monoclinic O2Zr in #14, titanium-on-zirconium substitution paired with the oxygen vacancy, q = -1, S = 1/2, 3-fold coordinated O site with a mean Zr–O distance of 2.09 Å, approximate C1 symmetry by hybrid DFT (HSE06) → combined contribution of all oxygen atoms to the net spin magnetisation 0.06 electrons, combined contribution of all titanium atoms to the net spin magnetisation 1.09 electrons, combined contribution of all zirconium atoms to the net spin magnetisation -0.15 electrons